Task: estimate the PBE0-D3(BJ)//ωB97X-D3(BJ) result for the gas-phase dissociative electron attachment e⁻ + Rh(MeCp)2 → Rh(MeCp)⁻ + MeCp (remark: not checked against measurements).
Answer: thermochemical threshold energy at 0 K 3.12 eV